Compound & Symmetry & System & Theory & Remark & Isotropic ¹⁷O hyperfine coupling a [MHz] & Axial ¹⁷O hyperfine coupling b (A∥ = a + 2b) [MHz] & Quadrupole coupling eQVzz/h of ¹⁷O [MHz] & Net spin on the atom (in its Voronoi cell) [electrons] \\
\hline
HfO2 & Pca21 & Ta on Hf's site next to Zr on Hf's site, charge -1, spin 1, about C1 symmetry, nucleus: O with 2 Hf at 2.03 to 2.10 Å and 1 Zr at 2.16 Å, 3.56 Å from the atom with the most spin & DD-PBE0 on HSE06 geometries & the electron may be partly the host's own & -5.68 & -1.27 & 1.62 & 0.030 \\